Calculated properties

compound; space group; system; theory; remark; result
NiPtTi6Si8; Pm, No. 6; V_{Ti} (q = 0) defect (site 6 of 6), supercell size: 32 atoms; LDA; -; density of states within about 0.4 eV of the Fermi level 0.601 states/eV per atom
Cu4Ag3; I4mm, No. 107; Zn_{Cu} defect (site 2 of 4), 25% Zn doping; mBEEF; -; density of states within about 0.4 eV of the Fermi level 0.285 states/eV per atom
FeMnTi2; Fm-3m, No. 225; Fe_{Mn} (q = 0) defect, supercell size: 32 atoms; r²SCAN; -; "mean outward shift of the defect site's first shell of neighbours -0.003 Å; largest shift of a host atom 0.003 Å"
RuSr2KO5(010); Immm, No. 71; 9.1 Å thin film; HSE06; not the ground state; largest spin moment on one atom 1.754 μB